DFT results

Compound  Symmetry  Case  Functional  Result
AuBr  P42/ncm  sheet, 3 layers  SCAN  electron effective mass 0.69 m_0
TaZr3Te8  #10  -  PBE+D3(BJ)  length of lattice vector a 6.528 Å; unit-cell parameter b 3.805 Å; c 13.16 Å; ρ_calc 7.497 g/cc; ⟨d_NN⟩ 2.844 Å; β (conventional cell) 90.07 degrees